| Compound | Symmetry | Method | Remark | Energy of mixing from Ca3Tl4Al2 and Mg3Tl4Al2 in the C2/m structure [meV/atom] |
|---|---|---|---|---|
| Ca2MgTl4Al2 | C2/m | r²SCAN+rVV10 | doubtful: the cell and its end members may not have kept one structure | -17.35 |